First-principles data

Within HSE06 on r2SCAN geometries, Hf-substituted InGaZnO4 (R3m, 25% of the In sublattice, 3.1×10²¹ cm⁻³) (Ga and Zn ordered into separate layers, periodic impurities in the neutral charge state, lattice vectors from r2SCAN before doping, SOC off) (remark: not checked against measurements) is found to have a mean energy of the Hf d level in the conduction band (above the valence band edge) of 5.88 eV, a bottom of the Hf d level in the conduction band (above the valence band edge) of 5.54 eV, a top of the Hf d level in the conduction band (above the valence band edge) of 6.00 eV, a filling of the Hf d level in the conduction band of 0.0 % and a share on Hf of the Hf d level in the conduction band of 39 %. Within TASK on r2SCAN geometries, Hf-substituted InGaZnO4 (R3m, 11.1% of the Zn sublattice, 1.4×10²¹ cm⁻³) (Ga and Zn ordered into separate layers, periodic impurities in the neutral charge state, lattice vectors from r2SCAN before doping, SOC off) (remark: not checked against measurements) is found to have a mean energy of the Hf d level in the conduction band (above the valence band edge) of 6.20 eV, a bottom of the Hf d level in the conduction band (above the valence band edge) of 5.99 eV, a top of the Hf d level in the conduction band (above the valence band edge) of 6.61 eV, a filling of the Hf d level in the conduction band of 0.0 % and a share on Hf of the Hf d level in the conduction band of 49 %. the P42/mnm phase of SnO2 in which hafnium substitutes for 3.12% of the tin atoms (8.6×10²⁰ dopants per cm³) (periodic dopants in charge state q = 0, undoped lattice parameters from r2SCAN, w/o SOC) was studied in HSE06 on r2SCAN geometries (remark: not checked against measurements), where its mean energy of the Hf d level in the conduction band (above the valence band edge) equals 6.19 eV, its bottom of the Hf d level in the conduction band (above the valence band edge) equals 6.11 eV, its top of the Hf d level in the conduction band (above the valence band edge) equals 6.28 eV, its filling of the Hf d level in the conduction band equals 0.0 % and its share on Hf of the Hf d level in the conduction band equals 37 %.